First-principles data

compound & symmetry & system & theory & remark & result \\
\hline
ZrMnRh2 & Fm-3m & (110) surface, 6.6 Å film & PBEsol+DMFT & - & largest persistent d-electron local moment in the paramagnet 4.063 μ_B; highest instantaneous on-site magnetic moment of the d electrons 4.144 μ_B \\
tetragonal YRu2GeSi(100) surface & I4mm & 6.2 Å film & DFT (r2SCAN) & - & ⟨dNN⟩ 2.495 Å; geometric slab thickness excluding atomic radii 4.384 Å; minimum nearest-neighbour distance 2.282 Å \\
TaCu & - & (101) film, about 10 Å thick ({221} on the underlying cubic axes), with Ni for the outermost Cu & DFT (PBEsol) & - & density of states N(E) averaged over approximately EF ± 0.2 eV 0.815 states/eV per atom \\
triclinic Ta5Cu & P-1 & - & HSE12s & - & calculated band gap 0.00 eV \\
hexagonal Y3CoAl3Sn2(10-10) surface & P-62m & 18.6 Å film & rMS-RPBEl & doubtful: it includes the strain energy of another functional's geometry & surface energy per unit area 0.99 J m⁻² \\
Y2CI2 & - & Hf substituting for Y in a sheet, 1 in 14 & r²SCAN+D3(BJ) & doubtful & total spin moment ms of the cell 0.333 μ_B; largest local spin magnetic moment μ_spin 0.012 μ_B \\
HgZn3S3Te & Cm & neutral S vacancy (site 3 of 3), 32-atom cell, from the pure elements & hybrid DFT (HSE06) & doubtful: it includes the strain energy of another functional's geometry & formation energy 3.38 eV \\
trigonal Rh7Ni2(0001) surface & P-31m & 12.8 Å film & DFT (r2SCAN) & - & density of states N(E) averaged over approximately EF ± 0.2 eV 1.178 states/eV per atom; DOS spin polarization near EF -8.65 %; largest local spin magnetic moment μ_spin 1.081 μ_B \\
rhombohedral Y2Ir3Rh & R-3m & Va_Ir^0 center, 24-atom cell & DFT (PBEsol) & - & density of states N(E) averaged over approximately EF ± 0.4 eV 0.712 states/eV per atom \\
Y4SbBi3 & P2/c & Te substituting for Bi (site 3 of 3), 16.7% Te & optB86b-vdW & - & density of states N(E) averaged over approximately EF ± 0.4 eV 0.231 states/eV per atom \\
D019 MoCo3 & P63/mmc & Hf substituting for Mo, 1 in 6 & DFT (r2SCAN) & - & density of states N(E) averaged over approximately EF ± 0.4 eV 0.679 states/eV per atom; DOS spin polarization near EF -6.60 %; total spin moment ms of the cell 9.116 μ_B; largest local spin magnetic moment μ_spin 0.758 μ_B \\
trigonal BaSrAg6In & P3m1 & - & r²SCAN+SOC & - & ΔHf -0.22 eV atom⁻¹ \\
triclinic MgIn2SeSTe2 & P1 & - & PBE0-1/3 & - & isotropic aggregate VS 1.799 km s⁻¹; θD from the mean sound velocity 188.8 K \\
VCr5 & Cmmm & (010) surface, 18.0 Å film & DFT (r2SCAN) & - & density of states N(E) averaged over approximately EF ± 0.2 eV 0.650 states/eV per atom \\
Pb4SnSSe4 & C2/m & (010) surface, 6.4 Å film & HISS & - & E_vac − EF 3.92 eV \\
monoclinic Hg3Zn2Te5(100) surface & C2 & 15.0 Å film & hybrid DFT (HSE06) & - & calculated minimum direct energy gap 1.589 eV \\
monoclinic SrCO3(010) surface & P21/m & 7.6 Å film & hybrid DFT (HSE06) & - & E_vac − E_VBM 7.04 eV \\
MoNiB2 & - & slab model of the (001) surface, about 13 Å thick (on the ordered crystal's own axes), with Co for the outermost Ni & DFT (PBEsol) & - & ⟨dNN⟩ 1.973 Å; thickness d from the bottommost to the topmost atom 12.33 Å; distance from a substituted site to the nearest host atom in the film 1.988 Å \\
hexagonal YNi2Ge(10-10) surface & P63/mmc & 7.0 Å film & hybrid DFT (HSE06) & - & density of states N(E) averaged over approximately EF ± 0.2 eV 0.485 states/eV per atom \\
La4SnPbO10 & P2/m & - & DFT-LDA & doubtful: it includes the strain energy of another functional's geometry & ΔHf -3.01 eV atom⁻¹ \\
tetragonal KCuH2 & I-42d & Va_H^0 center, 32-atom cell, from the pure elements & SevenNet-l3i5 (machine-learned potential) & - & formation energy 0.47 eV \\
ZrSe3 & P21/m & Cu substituting for Zr, 1 in 8 & rVV10 & - & ΔE_sub 5.11 eV \\
orthorhombic V6NiPt3 & Amm2 & - & DFT (r2SCAN) & - & mean Pt–neighbor distance (12 nearest neighbors) 2.675 Å \\
Rh2AgSn2 & - & slab model of the (100) surface, about 11 Å thick (on the ordered crystal's own axes) & DFT (PBEsol) & - & unit-cell edge length a 3.075 Å; cell length b 7.502 Å; ⟨dNN⟩ 2.703 Å; thickness d from the bottommost to the topmost atom 9.788 Å \\
Li2SiO3 & Cmc21 & (110) surface, 9.3 Å film & revTPSS & - & calculated band gap 4.52 eV \\
tetragonal W6PtNi & P4/mmm & - & BEEF-vdW & - & density of states N(E) averaged over approximately EF ± 0.4 eV 0.821 states/eV per atom \\
tetragonal NiAg2Zn5 & I4/mmm & Va_Ni^0 center, 32-atom cell & DFT (r2SCAN) & - & density of states N(E) averaged over approximately EF ± 0.4 eV 0.258 states/eV per atom \\
In2Al2N3P & Pm & As substituting for N (site 1 of 3), 1 in 12 & DFT (PBEsol) & - & density of states N(E) averaged over approximately EF ± 0.4 eV 0.048 states/eV per atom \\
L12 VCo3 & - & Ru_V center, 1 in 8 & r²SCAN+SOC & - & ΔE_sub 1.98 eV \\
triclinic NaMoO2 & P-1 & vanadium atom occupying a molybdenum lattice site (site 2 of 2), 1 in 8 & WC & doubtful: it includes the strain energy of another functional's geometry & ΔE_sub -0.88 eV \\
Mg2Ir3Zn3 & Amm2 & neutral N interstitial, 24-atom cell, from the pure elements & r²SCAN-L & doubtful: it includes the strain energy of another functional's geometry & formation energy 0.69 eV \\
trigonal CaMgS2O8 & P-3m1 & - & DFT (PBEsol) & - & ΔHf -2.18 eV atom⁻¹ \\